Computed values

tetragonal Bi4NbBa4 [P42/nmc] / r2SCAN+rVV10 / volume 42.2 Å³/atom
triclinic V8Ag6GdNaO8F32 [P1] / DFT-r2SCAN / volume 12.9 Å³/atom